First-principles data

compound; symmetry; system; method; remark; result
Pt3NiAl6; P3m1; (11-20) surface, 8.3 Å film; PBEsol; doubtful; density of states within about 0.2 eV of the Fermi level 0.403 states/eV per atom
2H-TaS2; -; nanosheet, N = 5 layers; LDA; -; density of states within about 0.2 eV of the Fermi level 0.760 states/eV per atom
omega-Ti; -; (0001) face, 9.3-Å-thick slab; PBE; -; density of states within about 0.2 eV of the Fermi level 1.137 states/eV per atom
CoNiCu; P3m1; (11-20) surface, 4.9 Å film; PBEsol; -; "density of states within about 0.2 eV of the Fermi level 1.129 states/eV per atom; spin polarisation near the Fermi level -70.20 %; largest spin moment on one atom 1.908 μB"
trigonal TiWN; P3m1; (11-20) face, 6.0-Å-thick slab; PBEsol; -; density of states within about 0.2 eV of the Fermi level 0.691 states/eV per atom
monoclinic MnReGe2; P21; -; PBEsol; -; "density of states within about 0.2 eV of the Fermi level 0.583 states/eV per atom; spin polarisation near the Fermi level -40.64 %; largest spin moment on one atom 1.825 μB"
AuAg; R-3m; -; PBE; -; "density of states within about 0.2 eV of the Fermi level 0.289 states/eV per atom; mean Fermi velocity 13.20 10⁵ m/s"
monoclinic AgCu2Al3; C2; (100) face, 9.1-Å-thick slab; PBEsol; doubtful; density of states within about 0.2 eV of the Fermi level 0.353 states/eV per atom
orthorhombic CoNi; Pmmn; (001) face, 12.8-Å-thick slab; PBEsol; -; "density of states within about 0.2 eV of the Fermi level 1.200 states/eV per atom; spin polarisation near the Fermi level -75.31 %; largest spin moment on one atom 1.951 μB"
orthorhombic VSi; Amm2; (010) face, 7.5-Å-thick slab; revPBE; -; density of states within about 0.2 eV of the Fermi level 0.698 states/eV per atom
tetragonal LaCuCoGe2; I-4m2; -; PBEsol; -; "density of states within about 0.2 eV of the Fermi level 0.737 states/eV per atom; spin polarisation near the Fermi level -36.99 %; largest spin moment on one atom 0.815 μB"
trigonal Ni2In3; P-3m1; (0001) face, 10.6-Å-thick slab; PBEsol; -; density of states within about 0.2 eV of the Fermi level 0.474 states/eV per atom
orthorhombic ZrNiSi2; Pmn21; -; PBE; -; density of states within about 0.2 eV of the Fermi level 0.294 states/eV per atom
trigonal RuIr2; P-3m1; (0001) face, 6.7-Å-thick slab; PBEsol; -; density of states within about 0.2 eV of the Fermi level 1.311 states/eV per atom
orthorhombic CoP; -; (100) face, 10.0-Å-thick slab; LDA; -; density of states within about 0.2 eV of the Fermi level 0.564 states/eV per atom
NiCu4; C2/m; (100) surface, 10.7 Å film; PW91; -; density of states within about 0.2 eV of the Fermi level 0.483 states/eV per atom
tetragonal HfZr2N3; I4/mmm; (110) face, 9.1-Å-thick slab; PBEsol; -; density of states within about 0.2 eV of the Fermi level 0.381 states/eV per atom
body-centered cubic Nb; -; -; PBE; -; "density of states within about 0.2 eV of the Fermi level 1.551 states/eV per atom; mean Fermi velocity 5.504 10⁵ m/s"
LaIn3; Pm-3m; (111) surface, 11.1 Å film; PBEsol; -; density of states within about 0.2 eV of the Fermi level 0.549 states/eV per atom
HfNbCN; R3m; (11-20) surface, 4.8 Å film; r²SCAN; -; density of states within about 0.2 eV of the Fermi level 0.403 states/eV per atom
monoclinic ordered TiSi0.5Ge0.5; C2/m; -; r2SCAN+SOC; -; "density of states within about 0.2 eV of the Fermi level 0.511 states/eV per atom; mean Fermi velocity 3.586 10⁵ m/s"
monoclinic CuF2; -; (001) face, 9.4-Å-thick slab; r²SCAN; -; density of states within about 0.2 eV of the Fermi level 0.731 states/eV per atom
tetragonal CaBe2Ge2; P4/nmm; (100) face, 7.9-Å-thick slab; rSCAN; doubtful; density of states within about 0.2 eV of the Fermi level 0.233 states/eV per atom
rhombohedral Ba2N; R-3m; (11-20) face, 7.9-Å-thick slab; AM05; -; density of states within about 0.2 eV of the Fermi level 0.305 states/eV per atom
Nb2AsP; Imm2; (010) surface, 6.9 Å film; PBE; -; density of states within about 0.2 eV of the Fermi level 0.652 states/eV per atom
cubic TaC; F-43m; -; r²SCAN; -; "density of states within about 0.2 eV of the Fermi level 0.318 states/eV per atom; mean Fermi velocity 7.637 10⁵ m/s"
Cr; Im-3m; (001) surface, 9.8 Å film; vdW-DF2; doubtful; "density of states within about 0.2 eV of the Fermi level 0.504 states/eV per atom; spin polarisation near the Fermi level 12.77 %; largest spin moment on one atom 2.608 μB"
SiO2; -; slab cut parallel to the (100) plane, about 8 Å thick, with selenium in place of the outermost oxygen; r²SCAN; doubtful; density of states within about 0.2 eV of the Fermi level 0.082 states/eV per atom
hexagonal LuTe; P63/mmc; -; rVV10; -; "density of states within about 0.2 eV of the Fermi level 0.792 states/eV per atom; mean Fermi velocity 4.005 10⁵ m/s"
trigonal Cr2NCl; P3m1; -; PBEsol; doubtful; "density of states within about 0.2 eV of the Fermi level 1.057 states/eV per atom; mean Fermi velocity 1.448 10⁵ m/s"
rutile VO2; P42/mnm; -; rev-vdW-DF2; -; "density of states within about 0.2 eV of the Fermi level 0.530 states/eV per atom; spin polarisation near the Fermi level 90.98 %; largest spin moment on one atom 1.037 μB"
orthorhombic Zr2TiC3; Immm; -; PBE; -; density of states within about 0.2 eV of the Fermi level 0.154 states/eV per atom